Simulation summary

LaAuZnSb2 (space group P3m1) | vdW-DF3-opt2 | mean atomic volume 27.5 A^3/atom
MgVO3 (space group Cmcm), -2% uniaxial strain along [001] | DFT-PBEsol | max. atomic spin moment m_s 0.753 Bohr magnetons | strain energy 3.373 meV per atom | uniaxial tensile stress (negative in compression) -3.897 GPa
Al3BP4 (space group R3m) | MACE-MPA-0 (machine-learned potential) | formation enthalpy -0.36 eV/atom
Ti2TaNb3 (space group P3m1), on the lattice of Ti2TaW3 | DFT-PBEsol | basal-plane ρ_e-ph at room temperature 57.23 uOhm cm | 300 K lattice-scattering resistivity along c 33.78 uOhm cm | dimensionless electron–phonon coupling λ_el-ph 1.183 | electronic MFP λ_e (T = 300 K) 1.856 nm